Simulation summary

Calculations on a neutral Rb-on-Au antisite in RbAuSe (space group Cmcm) (under +1.5% of biaxial strain in the (001) plane, 24-atom cell, from the pure elements) with r2SCAN (remark: doubtful: it includes the strain energy of another functional's geometry) yield an E_f of -0.18 eV.
With PBE+D3+SOC, we obtain for a sheet of TlGaSeTe (space group P63mc) (2 layers) a density of states within about 0.2 eV of the Fermi energy of 0.111 states/eV per atom.
Calculations on a 2D slab of MgSnI₄Br₂ with PET-OMat-S (machine-learned potential) (remark: doubtful: the cell and its end members may not have kept one structure) yield an enthalpy of mixing from the two-dimensional end members MgSnBr₆ and MgSnI₆ of the same structure type of 2.791 meV atom⁻¹.
Calculations on a bismuth atom occupying a tungsten lattice site in NbWSe₄ (space group P6̄m2) (1 out of 4) with PBE+D3(BJ) yield a unit cell dimension a of 3.456 Å, a unit-cell edge length c of 12.47 Å, a mean dopant–neighbour distance over the 6 closest atoms of 2.783 Å and an atomic volume change ΔΩ/Ω_0 of 4.903 %.
With r2SCAN, we obtain for a neutral missing nitrogen atom (site 3 of 6) in InAl₅N₆ (space group Cm) (36-atom supercell) an average outward displacement of the defect's nearest neighbors of 0.024 Å and a maximum host-atom displacement of 0.143 Å.
Calculations on the (101) surface of SrNi2Ge2 (space group I4/mmm) (3.8 Å film) with PBE (remark: doubtful: it includes the strain energy of another functional's geometry) yield a surface energy of 0.96 J m⁻².
With r2SCAN, we obtain for a 2D slab of InBiSb₄Se₆Te₃ (remark: doubtful) a VBM depth below vacuum of 5.57 eV.
Calculations on a 2D slab of CrOCl (space group Pmmn) (thickness 1 layer) with r2SCAN yield a VBM depth below vacuum of 6.47 eV.
With PBEsol, we obtain for GaAlN2 (space group P3m1) a ΔE_f of -1.05 eV per atom.
With PBEsol, we obtain for TiNbRu2 (space group Fm-3m) a cell volume per atom of 14.8 A^3/atom.
Calculations on CuPt-ordered In₂SbAs with PBE yield a cell volume per atom of 33.0 A^3/atom.
Calculations on the (010) surface plane of HfTiSi₂ (space group P2₁/m) (film 7.4 angstroms in thickness) with PBEsol yield a density of states within about 0.2 eV of the Fermi energy of 0.600 states/eV per atom.
Calculations on a copper atom occupying a zirconium lattice site in HfZrO₄ (space group P2₁) (1 out of 4) with PBE yield a substitutional energy of 11.40 eV.
With PET-OMat-S (machine-learned potential), we obtain for the (112̄0) surface plane of AuAlTe₂ (space group P3m1) (film 6.6 angstroms in thickness) a surface energy of 0.05 J m⁻².
Calculations on Lu₂AgTl (space group Fm3̄m) with r2SCAN+D4 yield a density of states within about 0.4 eV of the Fermi energy of 0.565 states/eV per atom.
Calculations on the (112̄0) surface plane of YNaOS (space group P3m1) (film 4.2 angstroms in thickness) with PBE yield an electron affinity χ of 2.20 eV.
With PBE+D3(BJ), we obtain for gamma-InSe (space group R3m) a unit cell dimension a of 4.037 Å, a unit-cell edge length c of 24.91 Å, a theoretical density of 5.492 g/cm^3, a mean NN distance of 2.661 Å and a mean interlayer d-spacing of 8.302 Å. Experimentally, InSe (R3m) has a = 4 Å (rhombohedral, X-ray diffraction) and a density of 5.59 g/cm³ (rhombohedral).
Calculations on a neutral Ge-on-Si antisite (site 5 of 12) in SnGe3Si12 (space group P1) (32-atom cell) with PBEsol yield a calculated electronic gap between occupied and empty levels of 0.155 eV.
With PBEsol, we obtain for the (101̄0) surface plane of wurtzite SnC (space group P6₃mc) (H-terminated 9.2 Å slab) a surface energy referenced to the bulk and molecular H₂ of -0.166 J m⁻².
With PBE, we obtain for RbNaTiF₆ (space group F4̄3m) a cell volume per atom of 17.1 A^3/atom.
With PBEsol, we obtain for Ta₂VNb₃C₆ (space group C2/m) a ΔE_f of -0.61 eV per atom.
With PBE+D3(BJ), we obtain for InSbTe3 (space group P-1) a density of states within about 0.4 eV of the Fermi energy of 0.380 states/eV per atom.
Calculations on a neutral lattice vacancy (site 2 of 4) in Si (space group C2/m) (48-atom supercell) with PBE (remark: doubtful: the moment doesn't fit the electron count, so bands are partly filled on this k-mesh) yield a total magnetization of the cell of 0.750 μ_B and a largest single-site spin moment (m_max) of 0.172 μ_B.
With r2SCAN, we obtain for the (111) surface of Rh (space group Fm-3m) (10.9 Å film) a density of states within about 0.2 eV of the Fermi energy of 1.512 states/eV per atom.
With LDA, we obtain for a neutral As-on-Al antisite (next to 4 As) in BAl3P2As2 (space group P3m1) (32-atom cell) a calculated electronic gap between occupied and empty levels of 0.000 eV.
With PBEsol, we obtain for MnCo (space group P6̄m2) a density of states within about 0.2 eV of the Fermi energy of 1.297 states/eV per atom and a ⟨v_F⟩ of 3.190 10⁵ m/s.
With PBE+D3(BJ), we obtain for CrMoO₆ (space group Pm) a largest normal-mode wavenumber at the simulation cell's Brillouin-zone center of 1047 cm-1.
Calculations on monoclinic ZnWO₄ with HSE06@PBE yield a calculated E_g of 4.65 eV.
Calculations on a sheet of ThTe2I2 (space group C2/m) (1 layer) with r2SCAN+D3(BJ) yield an energy of cleavage of 0.22 J m⁻².
With PBE, we obtain for a neutral missing oxygen atom (site 2 of 5) in AlPb₂TaO₆ (space group Pmm2) (40-atom supercell) (remark: doubtful) a total magnetization of the cell of 0.205 μ_B and a largest single-site spin moment (m_max) of 0.032 μ_B.
Calculations on the (100) surface plane of HfPtGe₂ (space group Pmn2₁) (film 7.6 angstroms in thickness) with PET-MAD-S 1.6 (machine-learned potential) yield a surface energy of 1.43 J m⁻².
Calculations on Cl substituting for S in Cs4SnS4 (space group P-43m) (1 in 16) with HSE06@PBE yield a calculated electronic gap between occupied and empty levels of 1.159 eV, a total magnetization of the cell of 1 μ_B and a largest single-site spin moment (m_max) of 0.139 μ_B.